{"compound": "monoclinic HgTeSe2", "space_group": "No. 12", "system": "neutral tellurium antisite on the mercury site, 36-atom supercell, referenced to the pure elements", "method": "rVV10", "remark": "doubtful", "defect formation energy [eV]": 0.8}
{"compound": "tetragonal RhPtNi2", "space_group": "No. 99", "method": "PET-OMat-S (machine-learned potential)", "volume [Å³/atom]": 13}